Q: What does derived from displacements and Berry phases for the dielectric response (r²SCAN) give for BaAgS₂O₈ in C2/m, No. 12?
A: The mean frequency of the polar vibrations is 79 cm⁻¹.

Task: estimate the HSE06 with spin-orbit coupling where it matters, at 300 K result for WYN₂ in P1̄, No. 2 (carriers: electrons).
Answer: density-of-states mass of the electrons in HSE06 0.73 mₑ

Task: estimate the DFT-r2SCAN result for IrMgO₄(111̄) surface in P2₁/c, No. 14.
Answer: surface energy 1.01 J/m²

Q: What does anisotropic Eliashberg theory in r²SCAN give for CuZr₂ in I4/mmm, No. 139?
A: The superconducting temperature by anisotropic Eliashberg theory in r2SCAN, with any correction for spin-orbit coupling is 0.9 K.